Computed values

[rev-vdW-DF2] α-cristobalite SiO2(101) with 4.9 single silanols per nm², band of the rock of CH3 bonded to C (mixed with the N-C stretch of CH2 bonded to C and N; C-C stretch of CH3 bonded to C; the 2nd highest in wavenumber of 3 such; one mode per cell) at the reacting site after the step O-H* + Hf(NEtMe)4 → O-Hf(NEtMe)3* + HNEtMe, 1.6 nm² cell (remark: such values missed their lab check in r2SCAN+rVV10; the product may have lower forms): harmonic vibrational frequency = 873 cm⁻¹